Calculated properties

| crystal | space group | system | method | remark | result |
|---|---|---|---|---|---|
| AgCu2AsSe3S | Cm | - | HSE06 | - | theoretical min. direct gap 0.586 eV |
| monoclinic Ni3Cu7 | C2/m | (010) plane strained biaxially by +1% | PBEsol | - | atomic volume 11.1 Å³/atom |
| monoclinic Ta9Ir | C2/m | - | PBEsol | - | density of electronic states g(E) within roughly 0.2 eV on either side of the Fermi level 0.909 states/eV per atom |
| KBaBi | P-62m | - | PBEsol | doubtful: the gap is so narrow that the bands may be inverted | CBM effective mass 0.08 mₑ |
| Pt2Cu2Ga | R-3m | - | PBEsol | - | wavenumber of the lowest-lying optical phonon at the Brillouin zone centre (negative if imaginary) 49.84 cm⁻¹ |
| monoclinic Cs4BiAsO5 | Cm | keeping the Cs4BiSbO5 lattice | r²SCAN | - | mean nearest-neighbor separation 2.311 angstrom; average nearest-neighbor distance at the 3-coordinate As site 1.777 angstrom |
| NbAu2 | P6/mmm | -4.5% biaxial strain in the (11-20) plane, other dimensions held | LDA | doubtful | mean Fermi speed 6.029 10⁵ m/s |
| Ir3CuAl4 | P4/mmm | - | LDA | - | density of electronic states g(E) within roughly 0.4 eV on either side of the Fermi level 0.223 states/eV per atom |
| monoclinic Sr2Ca4SeTe5 | C2/m | - | HSE12s | - | theoretical electronic band gap 2.37 eV |
| HfTiPt2S8 | P2/m | - | r²SCANh | - | theoretical min. direct gap 1.287 eV |
| Fe5Ni4Si3 | Imm2 | Imm2 order with 83% unlike pairs | PBEsol | - | atomic volume 10.5 Å³/atom |
| trigonal Mg6STe5 | P3m1 | - | PBEsol | - | bulk modulus K 38 GPa |